Calculated properties

compound; case; method; remark; initial-state O 1s core-level shift (CLS) from the mean O binding energy in the defect-free film [eV]; initial-state O 1s core-level shift (CLS) from the same atom's binding energy in the pristine structure [eV]
low-density non-crystalline InGaZnO4 (mass density 4.75 g/cm³); "O atom (neighbours Zn at 1.85 Å (which has 3 O), Zn at 1.93 Å (4 O), In at 2.04 Å (4 O); 2.91 Å from the defect) at an O vacancy (charge 0; the missing O was bonded to 1 In and 1 Ga; nearest metals In at 1.6 Å, Ga at 1.6 Å, In at 3.2 Å, Zn at 3.6 Å and Ga at 3.8 Å)"; r2SCAN; "not checked against measurements; a learned potential made the glass; with the core hole its sign may differ"; 0.39; 0.29